DFT results

Within r²SCAN, La2Pt3Ga4Al (P-4m2) is found to have an atomic volume of 19.7 Å³/atom.